First-principles data

ZrCu2Ga in P63/mmc, hexagonal, point defect Hf_Zr, substituted fraction x = 1/8 by r2SCAN+SOC => near-Fermi-level density of states (DOS, window half-width ≈ 0.4 eV) 0.403 states/eV per atom
Al3PSb2 in P3m1, trigonal, point defect V_Sb× (site 2 of 4), pure-element reservoirs, 36-atom supercell by r²SCAN => energy of formation 3.67 eV
Rb3NiO2 in P42/mnm, tetragonal, (1 0 0) surface, film 12.5 angstroms in thickness by HSE06 => net magnetization 0.17 μB/atom
Cd4ZnS3Se2 in Cm, monoclinic by HSE06 => calculated widest band gap in the vicinity of the Fermi level 1.827 eV, calculated highest occupied to lowest unoccupied eigenvalue gap 1.827 eV